According to transition-state theory on HSE06-D3(BJ)//r2SCAN+rVV10, the reaction MoOF3* + H2 → MoHF3(OH)* on methyl-modified amorphous SiO2 (SiOCH surrogate, 2.8 Si-CH3 and 1.4 OH groups/nm²) with O-H* converted to O-MoOF3* by MoOF4 through HF elimination (supercell area 1.45 nm², p_gas = 10 Pa) (remark: not checked against measurements; one patch of a glass that a learned potential made; the adsorbed and transition states count from slightly different forms of the surface; the product can fall back, so it assumes a further step that takes 1 s; the reference surface relaxed to a lower form; the slab may have a lower form; with estimated vibrations) has a lg(r_net / s⁻¹) per site, competing pathways excluded, T = 150 °C of -24.2, a lg(r_net / s⁻¹) per site, competing pathways excluded, T = 250 °C of -21.7, a lg(r_net / s⁻¹) per site, competing pathways excluded, T = 350 °C of -20.1 and a lg(r_net / s⁻¹) per site, competing pathways excluded, T = 450 °C of -19.0. At the transition-state theory on rev-vdW-DF2//r2SCAN+rVV10 level, the reaction Hf(NMe2)4 → Hf(NMe2)3* + NMe2* (Hf(NMe2)4 = tetrakis(dimethylamido)hafnium) at a full inhibitor layer of C6H6 (bound by C6H6 → C6H6*; 2.5 per nm²) on bare Ru(0001) (1.57 nm² cell, gas at 10 Pa) (remark: not checked against measurements; from a constrained structure, not a true saddle; includes a rearrangement of the surface; the inhibitors move aside, over an unknown barrier; the product can fall back, so it assumes a further step that takes 1 s; with estimated vibrations) shows a lg(r_net / s⁻¹) per site, competing pathways excluded, T = 150 °C of -26.7, a lg(r_net / s⁻¹) per site, competing pathways excluded, T = 250 °C of -25.4 and a lg(r_net / s⁻¹) per site, competing pathways excluded, T = 350 °C of -24.5. At the transition-state theory on optB88-vdW//r2SCAN+rVV10 level, the reaction RuO4 → RuO3* + O* at a full inhibitor layer of pivalic acid (bound by tBuCOOH → C5H9O2* + ½ H2; 3.4 per nm²), less one molecule per cell, on bare Cu(111) surface (supercell area 1.48 nm², p_gas = 10 Pa) (remark: not checked against measurements; the inhibitors move aside, over an unknown barrier; the product can fall back, so it assumes a further step that takes 1 s; with estimated vibrations) shows a lg(r_net / s⁻¹) per site, competing pathways excluded, T = 150 °C of -8.6, a lg(r_net / s⁻¹) per site, competing pathways excluded, T = 250 °C of -6.9 and a lg(r_net / s⁻¹) per site, competing pathways excluded, T = 350 °C of -5.6. According to transition-state theory on rev-vdW-DF2//r2SCAN+rVV10, the reaction [C5H7O2]* + Mo(PhEt)2 → [C5H7O2]Mo(PhEt)* + PhEt (Mo(PhEt)2 = bis(ethylbenzene)molybdenum) at a full inhibitor layer of acetylacetone (enol) (bound by Hacac + NH2* → C5H7O2* + NH3; 3.4 per nm²) on amorphous Si3N4 with 4.3 NH2 and 4.3 NH per 100 Å² of surface (supercell area 1.16 nm², p_gas = 10 Pa) (remark: not checked against measurements; from a constrained structure, not a true saddle; its edge-sharing tetrahedra may be unusually reactive; its electronic state is in doubt; one patch of a glass that a learned potential made; the products lie above the transition state; the slab has a lower form; with estimated vibrations) has a lg(r_net / s⁻¹) per site, competing pathways excluded, T = 150 °C of -17.1, a lg(r_net / s⁻¹) per site, competing pathways excluded, T = 250 °C of -14.4 and a lg(r_net / s⁻¹) per site, competing pathways excluded, T = 350 °C of -12.6.